We ran TASK on rhombohedral Ti5Zr2C3N4 in R3m, rhombohedral and found that its density of states N(E) averaged over approximately E_F ± 0.4 eV is 0.291 states/eV per atom.
When trigonal Zr2TaPb3O9 in P-3m1, trigonal (lattice parameters set to Pb3TaTi2O9 values) is calculated with vdW-DF, the density of states N(E) averaged over approximately E_F ± 0.4 eV is 0.293 states/eV per atom.
We ran LDA on trigonal WNb2Si3C6 in P3m1, trigonal (sheared by +4.5% between the [11-20] and [0001] axes) and found that its density of states N(E) averaged over approximately E_F ± 0.4 eV is 0.392 states/eV per atom.
We ran PBEsol on Cu3Au-type InNi3 (FM spin arrangement) and found that its density of states N(E) averaged over approximately E_F ± 0.4 eV is 1.139 states/eV per atom, its spin polarization P close to the Fermi level is -29.51 % and its max. atomic spin moment m_s is 0.252 μB.
When monoclinic Ni5Pd5Co2 in C2/m, monoclinic is calculated with r2SCAN+rVV10, the density of states N(E) averaged over approximately E_F ± 0.4 eV is 0.983 states/eV per atom, the spin polarization P close to the Fermi level is -72.50 % and the max. atomic spin moment m_s is 2.151 μB.
When orthorhombic Ag3CrTe4 in Imm2, orthorhombic is calculated with PBEsol, the density of states N(E) averaged over approximately E_F ± 0.4 eV is 0.536 states/eV per atom, the spin polarization P close to the Fermi level is 34.38 %, the max. atomic spin moment m_s is 2.562 μB and the energy relative to the P-43m ordering is 8.869 meV atom⁻¹.
When monoclinic MoVGe3As in Cm, monoclinic is calculated with HSE06, the density of states N(E) averaged over approximately E_F ± 0.4 eV is 0.205 states/eV per atom.
When rhombohedral In4Ti7 in R-3m, rhombohedral (uniaxial strain ε = -0.5% along [0001]) is calculated with BEEF-vdW, the density of states N(E) averaged over approximately E_F ± 0.4 eV is 1.328 states/eV per atom and the spin polarization P close to the Fermi level is -4.96 %.
We ran TM on trigonal ordered PtS0.2Se0.8Te in P3m1, trigonal (ε_biax = +1% in the (0001) plane, all other strains zero) and found that its density of states N(E) averaged over approximately E_F ± 0.4 eV is 0.371 states/eV per atom.
We ran r2SCAN on Ag3SiTe4 in Pmn21 and found that its density of states N(E) averaged over approximately E_F ± 0.4 eV is 0.524 states/eV per atom.
We ran HISS on CrPt9Au2 in P4/mmm (on the lattice of CrPt9Cu2) and found that its density of states N(E) averaged over approximately E_F ± 0.4 eV is 0.480 states/eV per atom, its spin polarization P close to the Fermi level is -0.06 % and its max. atomic spin moment m_s is 3.105 μB.
When orthorhombic PtIrRuMo3 in Amm2, orthorhombic (uniaxial strain ε = +1.2% along [001]) is calculated with PBEsol, the density of states N(E) averaged over approximately E_F ± 0.4 eV is 0.781 states/eV per atom and the stress along the uniaxial loading direction (positive for tension) is 4.189 GPa.
When tetragonal Ni2Pd9Se in P4/mmm, tetragonal is calculated with PBEsol, the density of states N(E) averaged over approximately E_F ± 0.4 eV is 1.434 states/eV per atom, the spin polarization P close to the Fermi level is -31.84 % and the max. atomic spin moment m_s is 0.810 μB.
When tetragonal Sn2AuPdNi2 in P4/nmm, tetragonal is calculated with HSEsol, the density of states N(E) averaged over approximately E_F ± 0.4 eV is 0.423 states/eV per atom.
When tetragonal CuCoO4 in I41md, tetragonal is calculated with MS0, the density of states N(E) averaged over approximately E_F ± 0.4 eV is 0.491 states/eV per atom and the spin polarization P close to the Fermi level is -46.82 %.
We ran LAK on trigonal NbAlHfN3 in P3m1, trigonal and found that its density of states N(E) averaged over approximately E_F ± 0.4 eV is 0.185 states/eV per atom.